First-principles data

Q: What does r2SCAN meta-GGA give for V_N defect in the interface region of SiO2 on GaN(1-100) (1.8-Å depth into GaN relative to interface 2, bonded to 4 Ga atoms) (remark: one site in one model; shallow levels aren't counted; the defect moves or rebonds away from this site)?
A: The charge state with the lowest formation energy at every Fermi level in the GaN gap is 1 e.